Task: estimate the GGA-PBEsol result for a neutral Cu vacancy defect (Vac_{Cu}) in copper aluminum ditelluride (P-3m1, trigonal) (periodic cell with 36 atoms).
Answer: density of states within about 0.4 eV of the Fermi level 0.345 states/eV per atom

Task: estimate the DFT-LDA result for the (100) Ga3PAsSb surface (Imm2, orthorhombic) (6.0 Å thick film).
Answer: mean distance to the nearest neighbour 2.416 Å, distance between the film's outermost nuclei 4.826 Å and shortest distance between two atoms 2.323 Å

Task: estimate the GGA-PBE result for Fe2SeTe (Pmmn, orthorhombic).
Answer: theoretical band gap 0.00 eV

Q: What does GGA-PBE give for indium arsenide?
A: The lattice constant a is 6.174 Å, the density is 5.354 g/cm³, the mean distance to the nearest neighbour is 2.674 Å and the mean distance from As to its 4 nearest neighbours is 2.674 Å.
When InAs (F-43m) is measured, a = 6.06 Å (unstrained) and the density is 5.667 g/cm³ (cubic, 300 K).